β-phase Si3N4 (0001) surface with areal densities of 6.0 NH2/nm² and 6.0 NH/nm², band of the rock of CH3 bonded to O (2 modes per cell) at the reacting site after the step N-H* + Hf(MeCp)2Me(OMe) → N-Hf(MeCp)2(OMe)* + CH4, 1.5 nm² per periodic cell / r²SCAN+rVV10 (remark: not checked against measurements; the product may have lower forms) / integrated IR absorption intensity per cell, polarised along the surface normal 0.0 km/mol